Calculated properties

In2O3 (amorphous), O atom (bonded to 4 In at 2.14 to 2.35 Å), defect-free, melt-quenched sample 1; HSE06 on r2SCAN geometries (remark: such values missed their lab check; a learned potential made the glass); C_Q(¹⁷O) -2.32 MHz
reaction Ir(MeCp)(cod)* → Ir(cyclo[CCH2CH2CHCHCH2CH2CH])(MeCp)* + H* on Ir(111) precovered with 5.6 NH per nm², 1.61 nm² cell, cod: 1,5-cyclooctadiene; harmonic transition-state theory on rev-vdW-DF2 (remark: this method missed its lab check on clean surfaces' barriers; the layer has a lower arrangement that the search missed; the search may have missed a lower arrangement of the layer; any barrier to entering the layer is left out; may be too fast, as any rise to the separated fragments isn't counted); log10 γ (reaction probability per gas-phase collision with the surface, no blocking by the layer, 300 °C) -4.8
aqueous-phase scission of the Si-O linkage by F⁻ in the Si(CH3)2(OH)-OH cluster representing a low-κ organosilicate dielectric, with 3 extra explicit water molecules and 1 M etchant, via an associative route; r2SCAN-D4/SMD//B3LYP-D4 (remark: this method missed its lab check; the change with temperature is unreliable); log10(k_Eyring/s⁻¹) per bond at 80 °C with 1 mol/L etchant -1.6
Si replacing Ti at the (113) twin boundary of C54-type TiSi2, 1.4 solute atoms per nm², with a the shortest axis and c the longest; RPBE (remark: not checked against measurements); E_seg at the most stable site vs. the same site type in bulk TiSi2 (negative if bound) -2.10 eV
RuAl (space group Pm-3m), random distribution of interstitial nitrogen, 2.8 defects per 100 lattice sites; LDA on PBEsol geometries; Fermi-level DOS per atom 0.81 states/(eV atom)
gaseous PCl2, name: phosphorus dichloride; ωB97X-D3(BJ); distance from central P to ligand Cl 2.029 Å; θ(Cl–P–Cl) 102 °
SiO2 on InGaZnO4 (both amorphous), Si atom (bonded to 1 H at 1.47 Å and 3 O at 1.61 to 1.66 Å; bonded to the added H; 1.6 Å into the amorphous SiO2 from the interface) at an O vacancy with added 2 H (charge +2; 1.0 Å into the amorphous SiO2 from the interface) in a stack; HSE (remark: one small model of the interface; includes a wider rearrangement of the stack); ground-state IAO charge of Si 1.53 e
molybdenite (MoS2) (space group P63/mmc), Br_S defect; DD-RSH-CAM (remark: this method missed its lab check on levels); emission bandwidth at 300 K for hole capture by a center of charge 0 0.25 eV
Nb (space group Im-3m), freestanding [100]-oriented nanowire, 1.06 nm in diameter,, 16 atoms per unit cell; r²SCAN (remark: magnetic here, unlike the bulk, perhaps spuriously; another spin state competes); Fermi-level DOS per atom 0.849 states/(eV atom)
regular O atom near the interface of HfO2/SiO2 on Si(001), 2.2 Å into the amorphous SiO2 from interface 4, the lower (001) face of Si against SiO2, total charge +1, reaction: H in a bond of the channel → H on the interface's O; HISS + transition-state theory with a kT/h prefactor (remark: one path at one site in one model; not checked against measurements); log10(kf/s⁻¹) with zero-point energy correction at 125 °C -3.0; log10(kf/s⁻¹) with zero-point energy correction at 400 °C 3.7; log10 kr (s⁻¹, ZPE-corrected, T = 125 °C) -2.8; log10 kr (s⁻¹, ZPE-corrected, T = 400 °C) 3.8
amorphous 1:3:2 indium-gallium-zinc oxide, O atom (bonded to 2 Ga and 1 Zn; 3.08 Å from the defect) at an O vacancy holding one H (charge +1; as H on metal; the missing O was bonded to 2 In and 1 Ga; nearest metals Ga at 1.8 Å, In at 2.1 Å, In at 2.2 Å, Ga at 3.1 Å and Ga at 3.2 Å); HSE06 on r2SCAN geometries (remark: such values missed their lab check; a learned potential made the glass); C_Q(¹⁷O) 6.06 MHz
pristine (100) surface of TiN, SiH2I2 adsorbed on a full inhibitor layer of aniline (bound by aniline → C6H6N* + ½ H2; 4.5 per nm²), less one molecule per cell,, in-plane cell area 1.78 nm²; optB88-vdW//r2SCAN+rVV10 (remark: not checked against measurements); adsorption energy of the intact molecule, negative when bound -0.90 eV
N2H4 adsorbed on Mo(110) precovered with 12.5 NH per nm², 1.12 nm² cell; rev-vdW-DF2; minimum bond length from adsorbed-species nitrogen to surface molybdenum 2.34 Å; nitrogen–hydrogen bond length in the adsorbate 1.03 Å; N-N bond length of the adsorbed species 1.47 Å
Ni(CO)3 adsorbed on Ni-terminated δ-Ni2Si(100) (axes b < a < c); r2SCAN+rVV10//rev-vdW-DF2 (remark: the same calculation in rev-vdW-DF2 missed its lab check); energy of formation from Ni(s), CH4(g), H2O(g) and H2(g) 3.91 eV
3-layer stack of InSe in AbbA BccB AbbA stacking, stacking order: bottom → top, anions: uppercase, doping: symmetric dual gate, carrier temperature: 300 K, geometry: fixed, step: top vacuum − bottom vacuum, each extrapolated to midway between the outermost atoms; LDA (remark: the same calculation in r2SCAN+rVV10 missed its lab check); electrostatic potential difference across the stack at an electron concentration of 3×10¹³ cm⁻² 0.1 mV
rhombohedral YOF, Ru_Y defect, growth conditions chosen to minimise the dopant's formation energy, chemical potentials of 0 eV (Ru) and -7.19 eV (Y) referenced to the elements; r2SCAN with HSE06 band edges (remark: not checked against measurements); E_form at the VBM (q = +3) -3.39 eV; E_form at the VBM (q = +2) -2.25 eV; E_form at the VBM (q = +1) -0.23 eV; E_form at the VBM (q = 0) 2.72 eV; E_form at the VBM (q = -1) 6.33 eV; E_form at the VBM (q = -2) 10.84 eV
the gas-phase reaction Zn(OiPr)2 + HF → ZnF(OiPr) + iPrOH; transition-state theory on ωB97M-V//PBE0-D3(BJ) (remark: not checked against measurements; the saddle lies below the separated products; the reactants first form a complex; the barrier from the reactants' complex may be much higher); log10 k_eff (s⁻¹) per molecule at 100 Pa co-reactant pressure and 400 °C 6.3
amorphous In-Ga-Zn oxide (In:Ga:Zn = 10:1:1), In atom (with a share of the trapped electrons; neighbours O at 2.12, 2.15 and 2.16 Å; nearest metal In at 2.87 Å; 1.53 Å from the defect) at an O vacancy (charge 0; the missing O was bonded to 3 In; nearest metals In at 1.5 Å, In at 1.9 Å, In at 2.6 Å, In at 3.0 Å and In at 3.5 Å); r²SCAN (remark: not checked against measurements; a learned potential made the glass; with the core hole its sign may differ); initial-state In 1s core-level binding energy shift relative to the In average in the defect-free film 0.74 eV; initial-state indium 1s core-electron binding energy minus that of the same atom without the defect 0.49 eV
ScAg2 (space group I4/mmm); GGA-PBEsol; cell length a 3.503 Å; cell parameter along the c axis 8.807 Å [expt.: a = 3.519, c = 8.992 Å (MoSi2 type)]
amorphous InGaZnO4 cooled from the melt at 270 K/ps, O atom (bonded to 1 In, 1 Ga and 2 Zn at 1.89 to 2.36 Å), defect-free, melt-quenched sample 1; HSE06 on r2SCAN geometries (remark: such values missed their lab check; a learned potential made the glass); C_Q(¹⁷O) -2.51 MHz
gas-phase dissociative electron attachment e⁻ + ZnH(tBu) → ZnH + tBu⁻; ωB97M-V//ωB97X-D3(BJ) (remark: not checked against measurements); 0 K thermochemical threshold energy 2.66 eV
gas-phase reaction SnCl → Sn + Cl; ωB97M-V//PBE0-D3(BJ) (remark: spin-orbit coupling is treated only roughly); bond strength as the dissociation enthalpy at T = 298 K 365.4 kJ mol⁻¹; reaction Gibbs free energy at 298 K and 1 bar 341 kJ mol⁻¹; reaction Gibbs free energy at 500 K and 1 bar 325 kJ mol⁻¹; reaction Gibbs free energy at 700 K and 1 bar 307 kJ mol⁻¹
reaction Ta(CH3O)* + H* → Ta* + CH3OH* on N-terminated ε-TaN(10-11); r2SCAN+rVV10//rev-vdW-DF2 (remark: this method puts whole depositions too far uphill); ΔE_rxn (species adsorbed separately) 2.41 eV
W (110), bare, reaction Hf(OiPr)4 → C12H27HfO4* + H* (by C-H scission; Hf(OiPr)4 = tetraisopropoxohafnium) at a full inhibitor layer of acetic acid (bound by AcOH → C2H3O2* + ½ H2; 7.4 per nm²), less one molecule per cell,, 10 Pa gas pressure, 1.48 nm² cell; transition-state theory on r2SCAN+rVV10 (remark: not checked against measurements; assumes that the H is carried off; with estimated vibrations); log10(net TOF / s⁻¹) at 150 °C, without competing reactions -23.9; log10(net TOF / s⁻¹) at 250 °C, without competing reactions -20.6; log10(net TOF / s⁻¹) at 350 °C, without competing reactions -18.3